Calculated properties

ScIn2N3 (Immm), neutral Sc vacancy, 30-atom cell by PBE0-1/3 (remark: doubtful: the moment doesn't fit the electron count, so bands are partly filled on this k-mesh) -> calculated largest energy gap near the Fermi level 1.916 eV, calculated HOMO-LUMO gap 0.000 eV, total spin magnetic moment of the cell 2.25 Bohr magnetons, maximum spin magnetic moment on a single atom 0.252 Bohr magnetons
RbBeCl3 (C2/m) by DFT-r2SCAN -> calculated largest energy gap near the Fermi level 6.447 eV, calculated HOMO-LUMO gap 6.447 eV